Simulation summary

The H_i–Cd_Ga center in gallium phosphide (in its lowest form at each charge) was studied in HSE06 (remark: it may have changed its form; not checked against measurements), where its change in formation energy at -2% biaxial strain in the (001) plane in the most favourable orientation (charge 0) equals 190 meV.

Sn on Ga's site next to a vacancy of Ga in zinc-blende GaAs in F-43m (in its lowest form at each charge) was studied in HSE06 (remark: it may have changed its form), where its change in formation energy at -2% biaxial strain in the (001) plane in the most favourable orientation (charge -1, Fermi level at the valence band top) equals -244 meV.

Sc_B in cubic boron arsenide in No. 216 (in its lowest form at each charge) was studied in HSE06 (remark: a charge isn't stable at this strain; not checked against measurements), where its change in formation energy at -2% biaxial strain in the (001) plane in the most favourable orientation (charge +1, Fermi level at the valence band top) equals 647 meV and its change in formation energy at +2% biaxial strain in the (001) plane in the most favourable orientation (charge +1, Fermi level at the valence band top) equals -374 meV.